Calculations on the aqueous cleavage of the Si-O bond of SiH2(OH)-OSiH3 (a cluster model of hydrogen silsesquioxane) by water (helped by H3PO4) (with 3 extra explicit water molecules and 1 M etchant, via an associative route) with LC-ωPBE-D3(BJ)/SMD//B3LYP-D4 (remark: this method missed its lab check; the change with temperature is unreliable) yield a log₁₀(k_TST/s⁻¹) per bond (80 °C, [etchant] = 1 M) of 0.9 and a log₁₀(k_TST/s⁻¹) per bond (160 °C, [etchant] = 1 M) of 1.2.
With r2SCAN-D4/SMD//B3LYP-D4, we obtain for the aqueous cleavage of the Si-O bond of Si(OSiH3)(OH)2-OSiH3 (a cluster model of SiO2) by NH3 (3 further explicit waters, etchant at 1 mol/L, associative path) (remark: this method missed its lab check; the change with temperature is unreliable) a log₁₀(k_TST/s⁻¹) per bond (80 °C, [etchant] = 1 M) of -5.2.
Calculations on the aqueous oxidation of the Si-Si bond of Si(SiH3)2(OH)-SiH3 (a cluster model of silicon) by H2O2 with F⁻ (3 extra waters included explicitly, relative to the preassociated etchant at 1 M, multistep oxidation path) with r2SCAN-D4/SMD//B3LYP-D4 (remark: this method missed its lab check; the change with temperature is unreliable) yield a log10(k_Eyring/s⁻¹) per bond at 80 °C with 1 mol/L pre-associated etchant of 3.5.
With PBE0-D3(BJ)/SMD//B3LYP-D4, we obtain for the aqueous reaction SiF3-NHSiH3 + H3PO4 + H3O⁺ (Si–N cleavage, silicon nitride cluster model) (3 additional explicit water molecules, 1 M preassociated etchant, associative pathway) (remark: this method missed its lab check; the change with temperature is unreliable; ωB97M-V's Si-N barriers are far below those from measured etch rates) a log10(k_Eyring/s⁻¹) per bond at 80 °C with 1 mol/L pre-associated etchant of 4.9 and a log10(k_Eyring/s⁻¹) per bond at 160 °C with 1 mol/L pre-associated etchant of 6.2.
With ωB97M-V/C-PCM//B3LYP-D4, we obtain for NH4⁺-assisted Si–O cleavage by aqueous HF2⁻ in the Si(OH)2F-OSiH3 model of SiO2 (3 additional explicit water molecules, 1 M preassociated etchant, associative pathway) (remark: this method missed its lab check; the change with temperature is unreliable) a log10(k_Eyring/s⁻¹) per bond at 80 °C with 1 mol/L pre-associated etchant of 5.3.
Calculations on the aqueous oxidation of the Ge-Ge bond of Ge(GeH3)(OH)2-GeH3 (a cluster model of germanium) by ClO⁻ (3 further explicit waters, etchant at 1 mol/L, multistep oxidation) with PBE0-D3(BJ)/SMD//B3LYP-D4 (remark: this method missed its lab check; the change with temperature is unreliable; ωB97M-V's barriers for Ge and SiGe are far above those from measured etch rates) yield a log₁₀(k_TST/s⁻¹) per bond (80 °C, [etchant] = 1 M) of 0.5.
With r2SCAN-D4/SMD//B3LYP-D4, we obtain for the aqueous reaction in which H2O2 oxidizes the germanium cluster model GeH(GeH3)2-H at its Ge–H bond (+6 explicit H2O, 1 M etchant, 1-step oxidation) (remark: this method missed its lab check; the change with temperature is unreliable; B3LYP-D4 and ωB97M-V disagree, so the saddle may be misplaced; ωB97M-V's barriers for Ge and SiGe are far above those from measured etch rates) a log₁₀(k_TST/s⁻¹) per bond (80 °C, [etchant] = 1 M) of -1.6.
Calculations on Si–N bond cleavage in Si(NH2)3-NHBH2 (a cluster model of SiBN) by OH⁻ in aqueous solution (with 3 extra explicit water molecules and 1 M etchant, via an associative route) with ωB97M-V/C-PCM//B3LYP-D4 (remark: this method missed its lab check; the change with temperature is unreliable; ωB97M-V's Si-N barriers are far below those from measured etch rates) yield a log₁₀(k_TST/s⁻¹) per bond (80 °C, [etchant] = 1 M) of 0.3.
Calculations on the aqueous oxidation of the Ge-H bond of Ge(GeH3)2(OH)-H (a cluster model of germanium) by H2O2 (3 further explicit waters, etchant at 1 mol/L, one-step oxidation) with PBE0-D3(BJ)/SMD//B3LYP-D4 (remark: this method missed its lab check; the change with temperature is unreliable; B3LYP-D4 and ωB97M-V disagree, so the saddle may be misplaced; ωB97M-V's barriers for Ge and SiGe are far above those from measured etch rates) yield a log₁₀(k_TST/s⁻¹) per bond (80 °C, [etchant] = 1 M) of -6.3.
With ωB97M-V/C-PCM//B3LYP-D4, we obtain for the aqueous cleavage of the Si-C bond of Si(OH)3-CH=CH2 (a cluster model of a low-k film, as made or after a plasma) by HF (with 3 extra explicit water molecules and 1 M etchant, via an associative route) (remark: this method missed its lab check; the change with temperature is unreliable) a log₁₀(k_TST/s⁻¹) per bond (80 °C, [etchant] = 1 M) of -9.9.
With PBE0-D3(BJ)/SMD//B3LYP-D4, we obtain for the aqueous oxidation of the Ge-Ge bond of GeH(GeH3)F-GeH3 (a cluster model of germanium) by HO2⁻ (3 further explicit waters, etchant at 1 mol/L, multistep oxidation) (remark: this method missed its lab check; the change with temperature is unreliable; ωB97M-V's barriers for Ge and SiGe are far above those from measured etch rates) a log₁₀(k_TST/s⁻¹) per bond (80 °C, [etchant] = 1 M) of 2.0.
Calculations on water attack on cluster-modeled SiCN (Si(OH)3-NHSi(CH3)3) with Si-N bond rupture in aqueous solution (associative reaction in pure water with 3 more waters included explicitly) with ωB97M-V/C-PCM//B3LYP-D4 (remark: this method missed its lab check; the change with temperature is unreliable; ωB97M-V's Si-N barriers are far below those from measured etch rates) yield a common logarithm of the transition-state theory (TST) rate per bond per second in pure water at 80 °C of -0.7 and a common logarithm of the transition-state theory (TST) rate per bond per second in pure water at 160 °C of -0.1.
With LC-ωPBE-D3(BJ)/SMD//B3LYP-D4, we obtain for the aqueous cleavage of the Ga-As bond of Ga(OH)2(H2O)-AsH2 (a cluster model of GaAs) by acid hydrolysis with H3O⁺ (6 further explicit waters, etchant at 1 mol/L, hydrolysis) (remark: this method missed its lab check; the change with temperature is unreliable; the metal has fewer neighbors than in many solids, so may react far more easily than its film; the metal may hold too few waters; ωB97M-V's barriers on metals are below measured ones) a log₁₀(k_TST/s⁻¹) per bond (80 °C, [etchant] = 1 M) of 2.7 and a log₁₀(k_TST/s⁻¹) per bond (160 °C, [etchant] = 1 M) of 4.1.
Calculations on the scission of the B–O bond in the borosilicate glass model cluster B(OH)F-OSi(OH)3 by aqueous OH⁻ (with 3 extra explicit water molecules and 1 M etchant, via an associative route) with PBE0-D3(BJ)/SMD//B3LYP-D4 (remark: this method missed its lab check; the change with temperature is unreliable) yield a log₁₀(k_TST/s⁻¹) per bond (80 °C, [etchant] = 1 M) of 3.3.
Calculations on the aqueous cleavage of the Si-O bond of Si(OH)3-OSiH3 (a cluster model of SiO2) by water (helped by HF) (3 further explicit waters, etchant at 1 mol/L, associative path) with r2SCAN-D4/SMD//B3LYP-D4 (remark: this method missed its lab check; the change with temperature is unreliable) yield a log₁₀(k_TST/s⁻¹) per bond (80 °C, [etchant] = 1 M) of -0.1.
With PBE0-D3(BJ)/SMD//B3LYP-D4, we obtain for the aqueous reaction Ti(OH)3-OSi(OH)3 + HCl (Ti–O cleavage, Ti silicate cluster model) (microsolvated by 3 additional H2O, c(preassociated etchant) = 1 mol/L, entering ligand first adds to the metal center) (remark: this method missed its lab check; the change with temperature is unreliable; the metal has fewer neighbors than in many solids, so may react far more easily than its film; the metal may hold too few waters; ωB97M-V's barriers on metals are below measured ones; forms with a further bridge, which can be much lower, were left out) a log10(k_Eyring/s⁻¹) per bond at 80 °C with 1 mol/L pre-associated etchant of 7.7.
With r2SCAN-D4/SMD//B3LYP-D4, we obtain for the aqueous cleavage of the Si-O bond of Si(OH)2-O in the ring Si(OH)2O(SiH2O)3 (a cluster model of SiO2) by HF with H3O⁺ (3 additional explicit water molecules, 1 M preassociated etchant, associative pathway) (remark: this method missed its lab check; the change with temperature is unreliable) a log10(k_Eyring/s⁻¹) per bond at 80 °C with 1 mol/L pre-associated etchant of 2.8.
With LC-ωPBE-D3(BJ)/SMD//B3LYP-D4, we obtain for the aqueous cleavage of the Si-N bond of Si(OH)F2-NHSiH3 (a cluster model of silicon nitride) by HF2⁻ (3 further explicit waters, etchant at 1 mol/L, associative path) (remark: this method missed its lab check; the change with temperature is unreliable; ωB97M-V's Si-N barriers are far below those from measured etch rates) a log₁₀(k_TST/s⁻¹) per bond (80 °C, [etchant] = 1 M) of 7.0.
Calculations on Si–O bond cleavage in SiF3-OSi(OSiH3)3 (a cluster model of SiO2) by HF2⁻ in aqueous solution (with 3 extra explicit water molecules and 1 M etchant, via an associative route) with LC-ωPBE-D3(BJ)/SMD//B3LYP-D4 (remark: this method missed its lab check; the change with temperature is unreliable; rough, as its top isn't a saddle) yield a log₁₀(k_TST/s⁻¹) per bond (80 °C, [etchant] = 1 M) of 6.9.
With DLPNO-CCSD(T)/CBS//B3LYP-D4 plus ωB97M-V/SMD solvation, we obtain for the aqueous cleavage of the Si-N bond of Si(NH2)2F-NHSiH3 (a cluster model of silicon nitride) by acid hydrolysis with H3O⁺ (no further explicit waters, etchant at 1 mol/L, associative path) (remark: this method missed its lab check; the change with temperature is unreliable; probably overstates the barrier, as another protonated group would leave first; a lower path may exist; with so few waters the separated reactants lie too high, so the etchant seems too reactive; ωB97M-V's Si-N barriers are far below those from measured etch rates) a log₁₀(k_TST/s⁻¹) per bond (80 °C, [etchant] = 1 M) of -7.5 and a log₁₀(k_TST/s⁻¹) per bond (160 °C, [etchant] = 1 M) of -3.7.
With ωB97M-V/C-PCM//B3LYP-D4, we obtain for the oxidation of the Si-H bond in the SiGe cluster model Si(GeH3)2(OH)-H by aqueous peracetic acid (extra explicit H2O: 3, etchant: 1 mol/L, reaction type: multistep oxidation) (remark: this method missed its lab check; the change with temperature is unreliable) a log₁₀(k_TST/s⁻¹) per bond (80 °C, [etchant] = 1 M) of -5.6.
Calculations on the oxidation of the Ge–Si bond in the SiGe cluster model Ge(SiH3)(OH)2-SiH3 by HOCl in aqueous solution (extra explicit H2O: 3, etchant: 1 mol/L, reaction type: multistep oxidation) with PBE0-D3(BJ)/SMD//B3LYP-D4 (remark: this method missed its lab check; the change with temperature is unreliable; ωB97M-V's barriers for Ge and SiGe are far above those from measured etch rates) yield a log₁₀(k_TST/s⁻¹) per bond (80 °C, [etchant] = 1 M) of 2.8.
Calculations on the aqueous cleavage of the Si-C bond of Si(OH)3-CH2NH2 (a cluster model of a low-k film, as made or after a plasma) by HF2⁻ (with 3 extra explicit water molecules and 1 M etchant, via an associative route) with LC-ωPBE-D3(BJ)/SMD//B3LYP-D4 (remark: this method missed its lab check; the change with temperature is unreliable; B3LYP-D4 and ωB97M-V disagree, so the saddle may be misplaced) yield a log₁₀(k_TST/s⁻¹) per bond (80 °C, [etchant] = 1 M) of -4.9.
Calculations on the aqueous cleavage of the Ge-Si bond of Ge(SiH3)(OH)2-SiH3 (a cluster model of SiGe) by F⁻ (2 further explicit waters, etchant at 1 mol/L, associative path) with PBE0-D3(BJ)/SMD//B3LYP-D4 (remark: this method missed its lab check; the change with temperature is unreliable; ωB97M-V's barriers for Ge and SiGe are far above those from measured etch rates) yield a log₁₀(k_TST/s⁻¹) per bond (80 °C, [etchant] = 1 M) of -4.6.